{"formula": "alpha-Al2O3", "sg": "R-3c, No. 167", "case": "F–vacancy complex (F_O–v_Al), charge 0, spin 1, about C1 symmetry, nucleus: Al with 6 O at 1.82 to 1.99 Å, 1.93 Å from the atom with the most spin", "xc": "HSE06", "remark": "the isotropic part lacks core polarization", "isotropic ²⁷Al hyperfine coupling a [MHz]": -12.1, "axial ²⁷Al hyperfine coupling b (A∥ = a + 2b) [MHz]": 0.68}
{"formula": "AlN", "case": "N antisite on the Al site (N_Al), charge -2, spin 1, about Cs symmetry, nucleus: Al with 4 N at 1.88 to 1.90 Å, 5.41 Å from the atom with the most spin, mean of 2 alike", "xc": "HSE06", "remark": "rough, as it's sensitive to the k-mesh; the isotropic part lacks core polarization", "isotropic ²⁷Al hyperfine coupling a [MHz]": 3.28, "axial ²⁷Al hyperfine coupling b (A∥ = a + 2b) [MHz]": 0.21}